Calculated properties

VMo2TiS8 [P3m1, trigonal], Se substitutional on S (site 2 of 8), substituted fraction x = 1/24 by DFT (r2SCAN) → density of states within about 0.4 eV of the Fermi level 0.193 states/eV per atom, spin polarisation near the Fermi level -20.77 %, net spin moment of the cell 2.898 μB, largest spin moment on one atom 0.988 μB
Ru4Zn2SnGe [P4/mmm], neutral Zn-on-Ge antisite, 32-atom cell by DFT-PBEsol → density of states within about 0.4 eV of the Fermi level 0.977 states/eV per atom
In2Sc6O [Fm-3m, cubic], neutral native In interstitial, 36-atom host supercell, chemical potentials taken from the elemental phases by BEEF-vdW (remark: doubtful: it includes the strain energy of another functional's geometry) → formation energy 3.4 eV
CsKTl2Se4 [I422] by DFT (LDA) → formation energy -0.7 eV/atom
InAgSr6 [C2/m, monoclinic], neutral missing Ag atom, 32-atom host supercell, chemical potentials taken from the elemental phases by optB88-vdW (remark: doubtful: it includes the strain energy of another functional's geometry) → formation energy 0.9 eV
MnNaRb2H6 [P-3m1, trigonal], (11-20) surface, 11.9 Å thick by DFT-PBEsol → surface energy 0.2 J/m2
PtIr3 [P4/mmm, tetragonal], (110) surface, 3.8 Å thick by DFT-PBEsol → work function 5.9 eV
Cd3Mg2S4Te [I-4m2, tetragonal], Cu substitutional on Mg, with 10% copper by hybrid DFT (HSE06) (remark: doubtful: the k-mesh, or the interpolation on it, may be too coarse) → computed widest gap near the Fermi level 1.370 eV
Cu3AsS4 [P-43m], Ge substituting for S, 1 in 16 by MS-PBEl (remark: doubtful: the average over energy may be far from the value at the Fermi level itself, and can even change the other way) → density of states within about 0.4 eV of the Fermi level 0.363 states/eV per atom
Cu2Ta3 [I4/mmm, tetragonal] by MS-B86bl → density of states within about 0.4 eV of the Fermi level 0.555 states/eV per atom
AuAlSeS [Cm] by DFT-PBEsol (remark: doubtful) → hole mass (harmonic mean over directions) 0.562 m_e
LaNa2SbTe4 [P2/m, monoclinic], neutral La antisite on the Na site (site 1 of 2), 32-atom host supercell, chemical potentials taken from the elemental phases by hybrid DFT (HSE06) (remark: doubtful: it includes the strain energy of another functional's geometry) → formation energy -0.5 eV